r2SCAN+U+rVV10 predicts that KTl₂CrCl₆ (space group P2₁/c) has a computed least direct gap of 2.47 eV and a computed band gap with spin-orbit coupling of 2.37 eV.